Q: What does r2SCAN+rVV10 give for BaSc2Ge2 (I4/mmm) (face: (0 0 1))?
A: The area-weighted mean surface energy from the Wulff construction is 0.91 J/m2, the flatness of the crystal's equilibrium form is 1.68, the elongation ratio of the Wulff shape is 1, the sphericity Ψ of the equilibrium particle shape is 0.86, the formation energy at a particle size of 5 nm is -0.553 eV atom⁻¹ and the proportion of the equilibrium crystal habit covered by {001} faces is 9 %.